Calculated properties

Task: estimate the r2SCAN+rVV10 result for the band of the bend of OH bonded to two Zr (the lower in wavenumber of 2 such; one mode per cell) at the reacting site before the step O-HfCl3* + H2O → O-HfCl2(OH)* + HCl (earlier: HfCl4 binds at O-H and loses Cl as HCl) on hydroxylated monoclinic ZrO2(-111), with 4.5 bridging OH per nm² (1.3 nm² cell) (remark: such values missed their lab check in r2SCAN+rVV10).
Answer: harmonic wavenumber 713 1/cm and harmonic frequency ω of the deuterated analog (D for H) 523 1/cm